[r²SCAN] amorphous InGaZnO4 generated with a cooling rate of 3 K/ps, O vacancy (charge +1; the missing O was bonded to 2 In, 1 Ga and 1 Zn; nearest metals Ga at 1.5 Å, Zn at 2.0 Å, In at 2.1 Å, In at 2.6 Å and Zn at 3.3 Å) (remark: not checked against measurements; a learned potential made the glass; this form is never the stable one in HSE06): rms width of the whole ESR spectrum from In, Ga and H hyperfine coupling = 46.1 mT, root-mean-square width of the entire electron spin resonance spectrum arising from indium, gallium and hydrogen hyperfine interactions (neglecting the nucleus that broadens it most) = 14.8 mT, spin-density participation ratio normalised to a cell of about 170 atoms = 0.056
[r²SCAN] amorphous In-Ga-Zn oxide (In:Ga:Zn = 1:3:2), O vacancy (charge +1; the missing O was bonded to 2 In and 2 Zn; nearest metals In at 2.0 Å, Zn at 2.1 Å, Zn at 2.3 Å, In at 2.8 Å and Zn at 3.2 Å) (remark: not checked against measurements; a learned potential made the glass; this form is never the stable one in HSE06): rms width of the whole ESR spectrum from In, Ga and H hyperfine coupling = 371.8 mT, root-mean-square width of the entire electron spin resonance spectrum arising from indium, gallium and hydrogen hyperfine interactions (neglecting the nucleus that broadens it most) = 7.8 mT, spin-density participation ratio normalised to a cell of about 170 atoms = 0.040
[HSE06 on r2SCAN geometries] non-crystalline In–Ga–Zn oxide with [In]:[Ga]:[Zn] = 1:4:1, O vacancy holding one H (charge 0; as H on metal; the missing O was bonded to 2 Ga and 1 Zn; nearest metals Ga at 1.7 Å, Ga at 2.0 Å, Zn at 2.2 Å, Ga at 3.3 Å and Ga at 3.3 Å) (remark: not checked against measurements; a learned potential made the glass; it may ionize in a larger cell; this form is never the stable one in HSE06): rms width of the whole ESR spectrum from In, Ga and H hyperfine coupling = 112.0 mT, root-mean-square width of the entire electron spin resonance spectrum arising from indium, gallium and hydrogen hyperfine interactions (neglecting the nucleus that broadens it most) = 39.8 mT, spin-density participation ratio normalised to a cell of about 170 atoms = 0.038
[r²SCAN] amorphous Ga-Zn-O with Ga:Zn = 5:1, O vacancy (charge +1; the missing O was bonded to 3 Ga; nearest metals Ga at 1.7 Å, Ga at 1.7 Å, Ga at 1.9 Å, Ga at 3.2 Å and Zn at 3.3 Å) (remark: not checked against measurements; a learned potential made the glass; this form is never the stable one in HSE06): rms width of the whole ESR spectrum from In, Ga and H hyperfine coupling = 72.3 mT, root-mean-square width of the entire electron spin resonance spectrum arising from indium, gallium and hydrogen hyperfine interactions (neglecting the nucleus that broadens it most) = 25.7 mT, spin-density participation ratio normalised to a cell of about 170 atoms = 0.044
[r²SCAN] non-crystalline In–Ga–Zn oxide with [In]:[Ga]:[Zn] = 2:1:1, O vacancy (charge +1; the missing O was bonded to 1 In, 1 Ga and 1 Zn; nearest metals Zn at 1.7 Å, Ga at 2.0 Å, In at 2.2 Å, Ga at 2.8 Å and Zn at 3.5 Å) (remark: not checked against measurements; a learned potential made the glass; it may ionize in a larger cell; this form is never the stable one in HSE06): rms width of the whole ESR spectrum from In, Ga and H hyperfine coupling = 50.3 mT, root-mean-square width of the entire electron spin resonance spectrum arising from indium, gallium and hydrogen hyperfine interactions (neglecting the nucleus that broadens it most) = 12.9 mT, spin-density participation ratio normalised to a cell of about 170 atoms = 0.058
[HSE06 on r2SCAN geometries] non-crystalline In–Ga–Zn oxide with [In]:[Ga]:[Zn] = 3:1:2, O vacancy (charge +1; the missing O was bonded to 2 In, 1 Ga and 1 Zn; nearest metals In at 1.7 Å, In at 1.9 Å, Ga at 2.2 Å, Zn at 3.0 Å and Ga at 3.4 Å) (remark: not checked against measurements; a learned potential made the glass; it may ionize in a larger cell; this form is never the stable one in HSE06): rms width of the whole ESR spectrum from In, Ga and H hyperfine coupling = 355.2 mT, root-mean-square width of the entire electron spin resonance spectrum arising from indium, gallium and hydrogen hyperfine interactions (neglecting the nucleus that broadens it most) = 104.5 mT, spin-density participation ratio normalised to a cell of about 170 atoms = 0.046
[HSE06 on r2SCAN geometries] non-crystalline In–Ga–Zn oxide with [In]:[Ga]:[Zn] = 1:1:2, interstitial H (charge 0; as H on metal; nearest metals Zn at 1.8 Å, Zn at 2.4 Å, Zn at 2.4 Å, Zn at 2.7 Å and Zn at 3.1 Å) (remark: not checked against measurements; a learned potential made the glass; this form is never the stable one in HSE06): rms width of the whole ESR spectrum from In, Ga and H hyperfine coupling = 18.8 mT, root-mean-square width of the entire electron spin resonance spectrum arising from indium, gallium and hydrogen hyperfine interactions (neglecting the nucleus that broadens it most) = 3.4 mT, spin-density participation ratio normalised to a cell of about 160 atoms = 0.030
[LAK on r2SCAN geometries] amorphous In-Zn-O with In:Zn = 1:3, interstitial H (charge 0; as H on metal; nearest metals Zn at 1.7 Å, Zn at 2.0 Å, Zn at 2.0 Å, Zn at 2.7 Å and Zn at 3.1 Å) (remark: not checked against measurements; a learned potential made the glass; the structure isn't a minimum in HSE06; this form is never the stable one in HSE06): rms width of the whole ESR spectrum from In, Ga and H hyperfine coupling = 12.7 mT, root-mean-square width of the entire electron spin resonance spectrum arising from indium, gallium and hydrogen hyperfine interactions (neglecting the nucleus that broadens it most) = 1.3 mT, spin-density participation ratio normalised to a cell of about 150 atoms = 0.054